Computed values

Cu2HgSnTe3S (space group Cm); r2SCAN+rVV10, harmonic; square root of the one-axis MSD of tellurium atoms at 298 K from vdW-corrected r²SCAN 0.117 Å
cubic CdTe2 (space group Pa-3), element: Te; r2SCAN+rVV10, harmonic; square root of the one-axis MSD of tellurium atoms at 298 K from vdW-corrected r²SCAN 0.117 Å